formula & symmetry & method & formation enthalpy [eV per atom] \\
\hline
TaMn₄Al₈ & I4/mmm & MACE-MPA-0 (machine-learned potential) & -0.26 \\
Sr₂Ni₂O₅ & Pbam & PBE+U & -1.95 \\